Simulation summary

1. a-InZnO (In:Zn = 1:3), H atom (of a hydroxyl; nearest O at 0.969 and 2.31 Å; its O has Zn at 1.98 Å (which has 4 O), Zn at 2.05 Å (4 O), Zn at 2.21 Å (4 O)) at interstitial H (charge +1; as a hydroxyl; nearest metals Zn at 2.4 Å, Zn at 2.4 Å, Zn at 2.5 Å, Zn at 2.9 Å and Zn at 2.9 Å): HSE06 on r2SCAN geometries (remark: such values missed their lab check, which had only other elements; a learned potential made the glass) quadrupole coupling C_Q of ²H 0.294 MHz, field-gradient asymmetry η 0.06
2. gas-phase dissociative ionization e⁻ + LaCl3(OMe2) → LaCl2(OMe2)⁺ + Cl + 2 e⁻: PBE0-D3(BJ)//ωB97X-D3(BJ) (remark: not checked against measurements) thermochemical threshold energy at 0 K 10.55 eV
3. a 3-layer stack of MoSi2N4 in AbBcBbA BcCaCcB CbBaBbC stacking, sites lettered from the bottom, anions in capitals: HSE06 on r2SCAN+rVV10 geometries (remark: not checked against measurements) share of the conduction band minimum on layer 2 from the bottom 50 %, share of the conduction band minimum on layer 3 from the bottom 50 %
4. SiN adsorbed on Ni/Si-terminated NiSi(111): r2SCAN+rVV10//rev-vdW-DF2 (remark: the same calculation in rev-vdW-DF2 missed its lab check) formation energy (against NH3(g), SiH4(g) and H2(g)) -0.28 eV
5. gas-phase reaction WCl5(thf) → WCl5 + THF, thf: tetrahydrofuran: ωB97M(2)//PBE0-D3(BJ) (remark: this method missed its lab check; spin-orbit coupling is treated only roughly) bond dissociation enthalpy at 298 K 104.4 kJ/mol
6. low-density a-InGaZnO$_4$ (ρ = 5.53 g/cm³), In atom (neighbours O at 2.05, 2.09, 2.11, 2.15 and 2.49 Å; nearest metal Ga at 3.04 Å; 3.69 Å from the defect) at an O vacancy holding one H (charge 0; as H on metal; the missing O was bonded to 2 In and 1 Zn; nearest metals Zn at 1.9 Å, In at 2.2 Å, In at 2.2 Å, In at 3.2 Å and Zn at 3.2 Å): LAK on r2SCAN geometries (remark: a learned potential made the glass; it may ionize in a larger cell; this form is never the stable one in HSE06) net s spin on the atom (in its PAW sphere) 0.002 electrons, net p spin on the atom (in its PAW sphere) 0.001 electrons, net d spin on the atom (in its PAW sphere) 0.000 electrons
7. aqueous cleavage of the Si-Si bond of SiH-Si at a corner of a ten-atom cage cut from silicon and capped with H, as on a (111) face (a cluster model of silicon) by HF, associative attack at 1 molar etchant, with 3 more water molecules included explicitly: PBE0-D3(BJ)/SMD//B3LYP-D4 (remark: this method missed its lab check) Gibbs energy of the reactant complex relative to the separated reactants (25 °C) 25.6 kJ/mol, Gibbs energy of the first transition state relative to the separated reactants (Si-F forms and 2 H transfers, 25 °C) 85.6 kJ/mol, Gibbs energy of the second transition state relative to the separated reactants (Si-Si breaks and H transfer, 25 °C) 133.2 kJ/mol, Gibbs energy of the product complex relative to the separated reactants (25 °C) 10.2 kJ/mol
8. gas-phase ligand exchange Rh(cod)Cp + Al(CH3)3 → Rh(CH3)(cod) + Al(CH3)2Cp, cod: 1,5-cyclooctadiene: PW6B95-D3(BJ)//ωB97X-D3(BJ) (remark: not checked against measurements) transition-state enthalpy at 298 K (relative to the separated reactants, singlet path, step 1 of 2) 50.0 kJ/mol
9. ligand dissociation step Ir(acac)(CO)$_2$(ad) → acac(ad) + Ir(CO)$_2$(ad) on the (111) facet of Ir, acac: acetylacetonate: RPBE//rev-vdW-DF2 (remark: a much lower path may exist; DFT didn't follow the whole path) activation barrier from the adsorbed reactant 1.47 eV, energy of the transition state relative to the gas-phase reactant 0.50 eV
10. H-covered Ge(111), neutral B atom on Ge's site, 1.25 nm² cell: r2SCAN+rVV10 mean length of the B atom's bonds to the host (in the top atomic layer) 2.14 Å, mean length of the B atom's bonds to the host (in the second atomic layer) 2.12 Å, mean length of the B atom's bonds to the host (in the third atomic layer) 2.14 Å, mean length of the B atom's bonds to the host (in the fourth atomic layer) 2.15 Å, mean length of the B atom's bonds to the host (in the eighth atomic layer) 2.16 Å, mean length of the B atom's bonds to the host (in the top atomic layer, without that site's H) 2.10 Å
11. atomic H adsorbed on bare Ru(10-10), coverage 1.09 per nm²: rev-vdW-DF2 (remark: the same calculation in r2SCAN+rVV10 missed its lab check) adsorption energy (negative if bound) -2.98 eV, adsorption energy (against half a free H2 molecule) -0.55 eV
12. iridium monosilicide (Pnma), H$_\text{i}$ migration, without tunneling correction, fastest diffusion direction [010]: r2SCAN + harmonic transition-state theory (remark: not checked against measurements) log10 of the diffusivity in m²/s (100 °C) -12.1, log10 of the diffusivity in m²/s (400 °C) -9.6, log10 of the diffusivity in m²/s (800 °C) -8.5, activation energy of diffusion (Arrhenius slope at 400 °C) 0.41 eV, log10 of the diffusion prefactor D0 in m²/s (400 °C) -6.5